DFT results

r2SCAN+rVV10 gives non-crystalline GeO<sub>2</sub>–Ta<sub>2</sub>O<sub>5</sub>–PbO–La<sub>2</sub>O<sub>3</sub> (60.1 mol% GeO<sub>2</sub>, 16.6 mol% Ta<sub>2</sub>O<sub>5</sub>, 17.2 mol% PbO, 6.1 mol% La<sub>2</sub>O<sub>3</sub>) (remark: a learned potential made the glass) a material density of 5.912 g/cm3, an E-modulus of 62.4 GPa, an average cation CN of 5.12, an average bond distance of 2.052 angstrom and an energy of formation of -2.30 eV/atom. DFT (r2SCAN) predicts that amorphous Ni0.66Mo0.25B0.09 (remark: a learned potential made the glass) has a material density of 9.244 g/cm3, a mean coordination number ⟨r⟩ of 12.0, an average bond distance of 2.513 angstrom and an energy of formation of 0.0618 eV/atom. r2SCAN+rVV10 gives amorphous Ba50Hf27Ta23 oxide (remark: a learned potential made the glass) a material density of 6.788 g/cm3, an E-modulus of 60.9 GPa, an average cation CN of 6.31, an average bond distance of 2.431 angstrom and an energy of formation of -3.37 eV/atom. DFT (r2SCAN) predicts that amorphous SiAlOxNy (Si:Al = 91:9, O:N = 27:73) (remark: a learned potential made the glass) has a DC dielectric constant of 7.57. r2SCAN+rVV10 predicts that amorphous Hf0.73Al0.17Ti0.1O1.915 (remark: a learned potential made the glass) has a material density of 8.108 g/cm3, an E-modulus of 150 GPa, an average cation CN of 6.05, an average bond distance of 2.051 angstrom and an energy of formation of -3.60 eV/atom. DFT (r2SCAN) gives amorphous Ge0.07Se0.93 (remark: a learned potential made the glass) a DC dielectric constant of 7.91. a learned potential predicts that amorphous Ge0.33Si0.14Te0.392Se0.138 has a mass density ρ_m of 4.684 g/cm3, a number density (ρ_N) of 31.76 atoms/nm³ and an average coordination of 2.973. DFT (r2SCAN) gives amorphous Hf77Al23 oxynitride with 18% N (remark: a learned potential made the glass) a DC dielectric constant of 19.3.